First-principles data

With r²SCAN, we obtain for WVN2 [P3m1] a volume of 11.2 Å³ per atom.

With HSE06@PBE, we obtain for hafnium oxide (HfO₂) [Pca2₁, No. 29] (+1% uniaxial strain along [100]) a computed band gap of 6.30 eV. In experiments on unstrained HfO2 (phase not stated), the band gap is 5.9 eV.

With SevenNet-0 (machine-learned potential), we obtain for tetragonal thallium pertechnetate a formation energy of -1.39 eV per atom.

Calculations on CrWN₂ [P6̄2m, No. 189] with rSCAN yield a magnetic moment of 0.47 μB per atom.

With LDA, we obtain for Hf₃ZrN₂ [Cc, No. 9] (remark: doubtful: it includes the strain energy of another functional's geometry) an energy relative to the Amm2 order of 0.144 meV/atom.

Calculations on GeSi₅C₆ [P31m, No. 157] (+1% biaxial strain in the (10-10) plane, other dimensions held) with GFN1-xTB (tight binding) yield an electron effective mass of 0.52 electron masses.

Calculations on Na₃BiO₄ [I4̄2m, No. 121] with r²SCAN yield a formation energy of -1.39 eV per atom. In experiments on Na3BiO4 (P2/c), the formation enthalpy is -288 kcal/mol (298 K).

Calculations on Ca6As2Cl3Br3 [P4mm] with PBE0 yield a computed smallest direct gap of 3.257 eV.